Computed values

Compound	System	Method	Remark	Si–N bond length of the newly formed bond in the product [Å]
Si₀.₅Ge₀.₅(100)(2×1) at 1 ML H coverage (one H on each dimer atom)	reaction Si-H* + HfCp(NMe2)3 → Si-NMe2* + HfH(C5H5)(NMe2)2 (HfCp(NMe2)3 = (cyclopentadienyl)tris(dimethylamido)hafnium), supercell area of 1.22 nm²	r2SCAN+rVV10	one random arrangement of the alloy	1.73